DFT results

| compound | case | theory | remark | result |
|---|---|---|---|---|
| amorphous 10:1:1 indium-gallium-zinc oxide | O atom (bonded to 2 In and 1 Zn; to 3 In and 1 Zn without the defect; 3.85 Å from the defect) at an O vacancy (charge 0; the missing O was bonded to 3 In; nearest metals In at 2.1 Å, In at 2.2 Å, In at 2.8 Å, In at 3.6 Å and In at 3.6 Å) | HSE06 on r2SCAN geometries | such values missed their lab check; a learned potential made the glass; it may ionize in a larger cell; includes a lasting rearrangement of the glass | ¹⁷O QCC (C_Q) 4.43 MHz |
| a-InGaO (In:Ga = 1:5) | O atom (bonded to 3 Ga; 2.94 Å from the defect) at an O vacancy (charge 0; the missing O was bonded to 3 Ga; nearest metals Ga at 1.4 Å, Ga at 1.6 Å, Ga at 2.8 Å, Ga at 3.2 Å and Ga at 3.4 Å) | r2SCAN | such values missed their lab check; a learned potential made the glass | ¹⁷O QCC (C_Q) 5.94 MHz; EFG tensor asymmetry 0.73 |